According to r2SCAN-L, MgY2N [P6_3/mmc, hexagonal] has a density of states within about 0.4 eV of the Fermi level of 0.855 states/eV per atom. According to PBEsol, Ga on the Pt site (site 3 of 3) in Mn2Co3Pt4Ni3 [P2/m, monoclinic] (site fraction 1/16) has a density of states within about 0.4 eV of the Fermi level of 1.325 states/eV per atom, a spin polarisation near the Fermi level of -10.31 %, a net spin moment of the cell of 54.35 μB and a largest spin moment on one atom of 3.137 μB. At the optPBE-vdW level, Mn2IrNi3Ga2 [P-4m2, tetragonal] shows a density of states within about 0.4 eV of the Fermi level of 0.616 states/eV per atom, a spin polarisation near the Fermi level of 16.03 % and a largest spin moment on one atom of 3.201 μB. According to TM, Y4SiAsS2 [P2/m, monoclinic] (remark: doubtful) has a density of states within about 0.4 eV of the Fermi level of 0.233 states/eV per atom. At the OFR2 level, Np4As3P [Im-3m, cubic] shows a density of states within about 0.4 eV of the Fermi level of 1.760 states/eV per atom, a spin polarisation near the Fermi level of 88.31 % and a largest spin moment on one atom of 3.807 μB. At the r2SCAN level, Zr2NiAl8 [P4/mmm, tetragonal] shows a density of states within about 0.4 eV of the Fermi level of 0.348 states/eV per atom. According to optB88-vdW, Rh on the Ir site in Y2Ir3Zn [R-3m, rhombohedral] (site fraction 1/12) has a density of states within about 0.4 eV of the Fermi level of 0.686 states/eV per atom. At the PBEsol level, Sc on the Ta site in TaV2 Laves phase [Fd-3m, cubic] (12.5% Sc-doped) shows a density of states within about 0.4 eV of the Fermi level of 1.438 states/eV per atom. According to r2SCAN+SOC, a neutral Te vacancy (site 1 of 4) in In4GaTe4Se [Imm2, orthorhombic] (supercell of 30 atoms) has a density of states within about 0.4 eV of the Fermi level of 0.371 states/eV per atom. According to HSE06, CaAgZn4 [F-43m, cubic] has a density of states within about 0.4 eV of the Fermi level of 0.351 states/eV per atom. At the sX-LDA level, Mg2Pd5PtB [I4mm, tetragonal] shows a density of states within about 0.4 eV of the Fermi level of 0.161 states/eV per atom. At the PBEsol level, Ag on the Au site (8-fold site) in Sr3Au3Al2 [P2_1/m, monoclinic] (site fraction 1/12) shows a density of states within about 0.4 eV of the Fermi level of 0.592 states/eV per atom. At the OFR2 level, Ti2Ni12AlGa [I4/mmm] shows a density of states within about 0.4 eV of the Fermi level of 0.784 states/eV per atom. According to PBEsol, Mg on the In site in SrAu2In [R-3m, rhombohedral] (site fraction 1/8) has a density of states within about 0.4 eV of the Fermi level of 0.461 states/eV per atom. According to SCAN+rVV10, Cd substituting for Sn (10-fold site) in Pt2Sn3 [P63/mmc] (16.7% Cd) has a density of states within about 0.4 eV of the Fermi level of 0.288 states/eV per atom. At the OFR2 level, S on the N site (site 5 of 6) in HfZr4NbN6 [P3m1, trigonal] (site fraction 1/18) shows a density of states within about 0.4 eV of the Fermi level of 0.355 states/eV per atom. According to HSE06, Br on the Te site in Sc3PTe [P2_1/m, monoclinic] (site fraction 1/6) has a density of states within about 0.4 eV of the Fermi level of 0.557 states/eV per atom. At the r2SCAN level, Nb2Mn3Pt [R-3m] shows a density of states within about 0.4 eV of the Fermi level of 0.953 states/eV per atom. According to mBEEF, a neutral Ni vacancy (11-fold site) in Ni6HfGe4 [P-6m2, hexagonal] (supercell of 33 atoms) has a density of states within about 0.4 eV of the Fermi level of 0.501 states/eV per atom. According to r2SCAN, La6Sb2AsTe3 [P-1, triclinic] has a density of states within about 0.4 eV of the Fermi level of 0.438 states/eV per atom. At the r2SCAN level, a neutral Zn-on-Cu antisite (next to 6 Cu, 5 La and 1 Zn) in La3Cu8Zn [P3m1, trigonal] (supercell of 36 atoms) shows a density of states within about 0.4 eV of the Fermi level of 0.535 states/eV per atom. At the SG4 level, La5PdCu2 [Fmmm, orthorhombic] shows a density of states within about 0.4 eV of the Fermi level of 1.266 states/eV per atom. At the LDA level, MgCu3Zn9 [P-1, triclinic] shows a density of states within about 0.4 eV of the Fermi level of 0.277 states/eV per atom. According to PBEsol, La6RhZn2 [P-62m, hexagonal] has a density of states within about 0.4 eV of the Fermi level of 1.219 states/eV per atom. At the mBEEF level, PtTe [R-3m, rhombohedral] shows a density of states within about 0.4 eV of the Fermi level of 0.435 states/eV per atom. According to r2SCAN+SOC, Ga substituting for Zn (4-fold site) in Ba2MgZn3Si4 [P-4m2] (1 in 12) has a density of states within about 0.4 eV of the Fermi level of 0.215 states/eV per atom. According to WC, Sc4STe5 [P-1, triclinic] has a density of states within about 0.4 eV of the Fermi level of 0.270 states/eV per atom. According to r2SCAN+rVV10, Au on the Ni site in Mg4NiCu2 [R-3m, rhombohedral] (site fraction 1/4) has a density of states within about 0.4 eV of the Fermi level of 0.342 states/eV per atom. According to PBEsol, Ru substituting for Ta (7-fold site) in Ta3B4 [Immm] (1 in 15) has a density of states within about 0.4 eV of the Fermi level of 0.302 states/eV per atom. According to PBEsol, LaPt2Zn2 [I4/mmm] has a density of states within about 0.4 eV of the Fermi level of 0.438 states/eV per atom. At the optB88-vdW level, Sn substituting for Po in La4PoTe3 [Pm-3m] (1 in 4) shows a density of states within about 0.4 eV of the Fermi level of 0.756 states/eV per atom. According to HSE06+D3(BJ), TaWS4 [Pmma] has a density of states within about 0.4 eV of the Fermi level of 0.295 states/eV per atom, a shear modulus (Hill average) of 48.78 GPa, a Young's modulus (Hill average) of 120.1 GPa, a highest zone-centre vibration of the computed cell of 430.9 cm⁻¹ and a Poisson's ratio (Hill average) of 0.231.